Calculated properties

According to r2SCAN+U, VSiO₃ (space group #15) has a C46 of -3.8 GPa.